Simulation summary

With r2SCAN, we obtain for Al₃Ta₅(100) (P-4m2) a surface energy per unit area of 2.47 J/m².